First-principles data

According to HSE, O vacancy with 2 added H atoms near the amorphous Al2O3/amorphous InGaZn4O7 interface (d_int = 0.2 Å (in a-Al2O3, from interface #1)) (remark: one site in one model; a metastable level; this method missed its lab check) has a Fermi level above the amorphous InGaZn4O7 VBM at which charge states +1 and 0 have equal formation energy of 0.59 eV. According to HSE, O-deficient site (V_O) with added N close to the a-HfO2/a-InGaZn4O7 interface (d_int = 1.0 Å (in a-HfO2, from interface #1)) (remark: one site in one model; a metastable level; the glass itself may hold the carrier; this method missed its lab check) has a Fermi level above the amorphous InGaZn4O7 VBM at which charge states 0 and -1 have equal formation energy of 2.11 eV.